Computed values

decomposition of SiH2I2* to SiHI2* + H* over silicon-terminated CoSi2(111) with preadsorbed chlorine (9.0 atoms/nm²), A = 1.12 nm² by harmonic transition-state theory on rev-vdW-DF2 (remark: this method missed its lab check on clean surfaces' barriers; the surface itself rearranges; the layer rearranges into a higher form than its reference, and a lower one may exist; may include a further rebuilding of the surface) → log10 of the forward rate constant in s⁻¹ (200 °C) -8.7, log10 of the forward rate constant in s⁻¹ (300 °C) -4.9, log10 of the forward rate constant in s⁻¹ (400 °C) -2.2, log10 of the backward rate constant in s⁻¹ (300 °C, per site at unit coverages) 5.7, log10 of the reaction probability per collision from the gas (300 °C, if the layer doesn't block it) -18.8
ferroelectric o-phase (Pca21) Hf0.5Zr0.5O2 (001) layer between two grounded O-terminated RuO2 (100) contacts, 8 cation planes thick, ordered alloy, rutile RuO2 strained to fit the film, abrupt single-domain model, polarization counted from cubic fluorite, with 1/2 O added and 1/2 H added for each outermost cation at its top interface by spin-polarized r2SCAN+rVV10 on geometries relaxed without spin (remark: not checked against measurements; an energy is sensitive to spin) → energy difference between the polarities (polarized up minus down) -0.85 J/m²
Mo2C in Pbcn, Hf on Mo's site, rich limits set by the pure elements or spontaneous vacancies, ignoring other compounds by RPBE on r2SCAN geometries (remark: not checked against measurements) → solution energy (Mo-rich, Hf from bulk Hf) -0.91 eV, solution energy (C-rich, Hf from bulk Hf) -1.18 eV
dissociation of adsorbed HCHO into adsorbed CH2 and O on CO-precovered Ir(111) (7.8 CO per nm²), A = 1.03 nm² by harmonic transition-state theory on r2SCAN+rVV10//rev-vdW-DF2 (remark: the same calculation in rev-vdW-DF2 missed its lab check on clean surfaces' barriers; the layer rearranges into a higher form than its reference, and a lower one may exist) → log10 of the forward rate constant in s⁻¹ (200 °C) 1.0, log10 of the forward rate constant in s⁻¹ (300 °C) 3.1, log10 of the forward rate constant in s⁻¹ (400 °C) 4.6, log10 of the backward rate constant in s⁻¹ (300 °C, per site at unit coverages) 3.2, log10 of the reaction probability per collision from the gas (300 °C, if the layer doesn't block it) -6.3